{"compound": "Ca₂B₂O₅", "space_group": "P2₁/c", "method": "r²SCAN", "electron band mass [m_e]": 0.56}
{"compound": "Ba2CaB6O12", "space_group": "R-3c", "method": "r²SCAN", "electron band mass [m_e]": 0.57}
{"compound": "Ca₅Ge₃O₁₁", "space_group": "P-1", "method": "r²SCAN", "electron band mass [m_e]": 0.49}
{"compound": "CsNa₂BS₃", "space_group": "Pmmn", "method": "r2SCAN+rVV10", "electron band mass [m_e]": 1.80}
{"compound": "FeAm₂SbO₇", "space_group": "Imma", "method": "r2SCAN+U", "electron band mass [m_e]": 5.00}
{"compound": "K₂NiPd₂O₆", "space_group": "C2/m", "method": "r2SCAN+U", "electron band mass [m_e]": 2.30}
{"compound": "ZrS2", "space_group": "P63/mmc", "method": "r2SCAN+rVV10", "electron band mass [m_e]": 0.59}
{"compound": "YSc₂IO₈", "space_group": "Cmmm", "method": "r²SCAN", "electron band mass [m_e]": 0.81}
{"compound": "H₂SeO₄", "space_group": "P2₁2₁2₁", "method": "r2SCAN+rVV10", "electron band mass [m_e]": 0.63}
{"compound": "C15H18O3", "space_group": "C2", "method": "r2SCAN+rVV10", "electron band mass [m_e]": 3.70}
{"compound": "Pb2TeO6", "space_group": "P-31c", "method": "r²SCAN", "electron band mass [m_e]": 0.45}
{"compound": "C12H10Na2O6P2", "space_group": "C2/c", "method": "r2SCAN+rVV10", "electron band mass [m_e]": 7.70}
{"compound": "C₁₅H₁₃AgN₈O₃", "space_group": "P-1", "method": "r2SCAN+rVV10", "electron band mass [m_e]": 5.30}
{"compound": "Tl₂HAsO₄", "space_group": "P1", "method": "r²SCAN", "electron band mass [m_e]": 0.44}
{"compound": "VOF", "space_group": "C2", "method": "r2SCAN+U", "electron band mass [m_e]": 6.70}
{"compound": "NaTl₃Cu₄Te₂O₁₂", "space_group": "C2/m", "method": "r²SCAN", "electron band mass [m_e]": 2.80}
{"compound": "NaScPuCl₆", "space_group": "P-31c", "method": "r2SCAN+rVV10", "electron band mass [m_e]": 8.20}
{"compound": "La₂YScO₆", "space_group": "P2₁/c", "method": "r²SCAN", "electron band mass [m_e]": 1.90}
{"compound": "Rb2LiSrCl5", "space_group": "Cmc21", "method": "r2SCAN+rVV10", "electron band mass [m_e]": 0.49}
{"compound": "Cs₂SnS₁₄", "space_group": "P2₁/c", "method": "r2SCAN+rVV10", "electron band mass [m_e]": 1.80}
{"compound": "Mg₃MoN₄", "space_group": "Pmn2₁", "method": "r²SCAN", "electron band mass [m_e]": 3.50}
{"compound": "CaY₂PtO₆", "space_group": "P2₁/c", "method": "r²SCAN", "electron band mass [m_e]": 2.90}
{"compound": "Rb₄CuAgP₂", "space_group": "C2/m", "method": "r2SCAN+rVV10", "electron band mass [m_e]": 0.45}
{"compound": "NaGa(TeO₃)₂", "space_group": "Pbca", "method": "r²SCAN", "electron band mass [m_e]": 0.64}
{"compound": "n-decane (C₁₀H₂₂)", "method": "r2SCAN+rVV10", "electron band mass [m_e]": 2.70}
{"compound": "Cs₄PbMg₃F₁₂", "space_group": "R-3m", "method": "r²SCAN", "electron band mass [m_e]": 1.10}
{"compound": "Bi₆GeSe₁₀", "space_group": "R-3m", "method": "r2SCAN+rVV10", "electron band mass [m_e]": 0.19}
{"compound": "Ca₃LaRhO₆", "space_group": "R-3c", "method": "r²SCAN", "electron band mass [m_e]": 4.10}
{"compound": "YAlGeO₅", "space_group": "C2/c", "method": "r²SCAN", "electron band mass [m_e]": 0.46}
{"compound": "Ba₃PbCl₄F₄", "space_group": "P4mm", "method": "r²SCAN", "electron band mass [m_e]": 0.92}
{"compound": "NiV3O8", "space_group": "C2", "method": "r2SCAN+U", "electron band mass [m_e]": 30.00}
{"compound": "ZnBeSe₂", "space_group": "P3m1", "method": "r²SCAN", "electron band mass [m_e]": 0.20}